Q: What does DFT (LDA) give for FHg (space group I4/mmm) (remark: doubtful: it includes the strain energy of another functional's geometry)?
A: The formation energy is -1.32 eV per atom.
Experimentally, it has a formation enthalpy of -242 kJ/mol.

Q: What does hybrid DFT (HSE06) give for AlAsIn4P4 (space group R3m)?
A: The calculated direct band gap is 1.358 eV.

Task: estimate the DFT (r2SCAN) result for SnNbPt2Se8 (space group P2/m).
Answer: density of electronic states g(E) within roughly 0.4 eV on either side of the Fermi level 0.266 states/eV per atom

Task: estimate the hybrid DFT (HSE06) result for Cd2Hg4S3Se3 (space group Cm) (-1.6% biaxial strain in the (100) plane).
Answer: calculated band-gap energy 0.54 eV